{"compound": "α-quartz SiO2(0001) with 9.7 geminal silanols per nm²", "system": "etch step (*O)SiF3 + H2S(g) → *OH + SiF3(SH)(g) (H2S breaking the last Si-O back bond; once the site has reacted with 1 HF), 1.44 nm² cell", "method": "HSE06-D3(BJ)//r2SCAN+rVV10 with a ωB97M-V cluster correction", "remark": "not checked against measurements", "reactant adsorption energy (negative if bound) [eV]": -0.44, "reaction energy from separated reactants to separated products [eV]": 0.72, "energy of reaction from infinitely separated reactants to surface-bound products prior to desorption [eV]": 0.32, "energy required to desorb the volatile reaction product [eV]": 0.40}
{"compound": "otherwise hydrogen-covered silicon (001)-(2×1) surface", "system": "reaction SiH2Cl2(g) → SiH2Cl* + Cl* (dissociative adsorption) at the two atoms of one dimer (bare Si and bare Si), 2.36 nm² simulation cell", "method": "rev-vdW-DF2//r2SCAN+rVV10", "remark": "not checked against measurements", "adsorption energy before reaction (negative if bound) [eV]": -0.40, "energy change on going from the separated reactants to the product [eV]": -2.25}
{"compound": "Si0.5Ge0.5(100)-(2×1), with one H on each dimer atom", "system": "etch step (*Si)SiF3 + HF(g) → *SiH + SiF4(g) (HF breaking the last Si-Si back bond; once the site has reacted with 2 HF), at the Si that starts bonded to F at 1.58, F at 1.59, F at 1.59 and Si at 2.33 Å, whose 2.33 Å bond breaks, 1.22 nm² cell", "method": "r2SCAN+rVV10", "remark": "not checked against measurements; one random arrangement of the alloy", "reactant adsorption energy (negative if bound) [eV]": -0.28}
{"compound": "bare β-Si3N4(0001)", "system": "reaction Si2Cl6 → SiCl3* + SiCl3* (dissociative adsorption; SiCl3 = trichlorosilyl), computational cell spanning 1.50 nm^2", "method": "RPBE//r2SCAN+rVV10", "remark": "not checked against measurements", "reactant adsorption energy (negative if bound) [eV]": -1.17, "reaction energy (from the separated reactants to the product, at the best site found) [eV]": -1.04}